## low-cristobalite SiO2(101) (single-silanol coverage: 4.9 nm⁻²), gain peak (mostly the O-H stretch of weakly hydrogen-bonded OH bonded to Si; the 3rd highest in wavenumber of 3 such) in the infrared difference spectrum (after less before, reacting groups only, field normal to the surface, 20 cm-1 line width) of the step Hf-O-H* + TiCl4 → Hf-O-TiCl3* + HCl (earlier: HfCl4 binds at O-H and loses Cl as HCl, then H2O replaces the grafted group's Cl with OH, releasing HCl (three times)), A_cell = 1.6 nm²
r2SCAN+rVV10 results
remark: not checked against measurements; the product may have lower forms
infrared intensity gained (per cell, as that of one line of the same height): 190 km/mol